crystal & symmetry & system & theory & RPBE activation energy for NH$_{3}$ dissociation from the gas phase [eV] & RPBE energy barrier for NH$_{3}$ dissociation from the molecularly adsorbed state [eV] & RPBE energy of the NH$_{3}$ dissociation transition state relative to the gas-phase molecule and clean surface [eV] & non-dissociative NH$_{3}$ adsorption energy with the RPBE functional [eV] & dissociative chemisorption energy of NH$_{3}$ with fragments on neighbouring sites at the RPBE level [eV] \\
\hline
ZnBaSi & P6$_{3}$/mmc, no. 194 & (0001) surface plane & RPBE & 0.30 & 0.74 & 0.30 & -0.44 & -0.88 \\
TiNiP & Pnma & (210) surface & RPBE & 0.24 & 1.12 & 0.24 & -0.88 & -0.92 \\
Mg$_{2}$BaSi$_{2}$ & I4/mmm, no. 139 & (103) surface plane & RPBE & 0.35 & 0.97 & 0.35 & -0.62 & -0.63 \\
Be$_{2}$LaSi$_{2}$ & I4/mmm, no. 139 & (103) surface plane & RPBE & 0.41 & 1.16 & 0.41 & -0.75 & -0.79 \\